DFT results

crystal	space group	system	method	remark	κ_lat(200 K) [W/(m·K)]	κ_lat(400 K) [W/(m·K)]	κ_lat(600 K) [W/(m·K)]
MgO (magnesium oxide)	Fm-3m	vanadium-for-Mg substitution, q = +1, S = 2/2, without phonon–carrier scattering, n_def = 1×10²⁰ cm⁻³	r2SCAN + T-matrix and Boltzmann transport	this method missed its lab check on dopants that give free carriers; the defect's scattering is probably a little low; leaves out scattering by the defect's spin or reorientation	74.9	35.4	22.6
zinc-blende GeSi	F-43m	Cr on Ge's site, ordered model, charge -1, 3 unpaired electrons, no free-carrier scattering, 1e20 defects/cm³	r2SCAN + T-matrix and Boltzmann transport	this method missed its lab check on dopants that give free carriers; leaves out scattering by the defect's spin or reorientation; rough, as its electronic state depends on the k-points; the real, disordered material conducts heat much less well	30.0	22.6	18.6
β-Ga2O3	C2/m	interstitial As, charge +5, no free-carrier scattering, 1e20 defects/cm³, averaged over directions	PBEsol (partly with r2SCAN force constants) + T-matrix and Boltzmann transport	the same calculation in r2SCAN missed its lab check on dopants that give free carriers; the defect's scattering is probably a little low	14.4	8.22	5.97
wurtzite ZnO	P63mc	Sb on Zn's site, charge +2, 1 unpaired electron, no free-carrier scattering, 1e20 defects/cm³, averaged over directions	HSE06 (partly with r2SCAN force constants) + T-matrix and Boltzmann transport	the same calculation in r2SCAN missed its lab check on dopants that give free carriers; the defect's scattering is probably a little low; leaves out scattering by the defect's spin or reorientation	25.6	16.6	12.1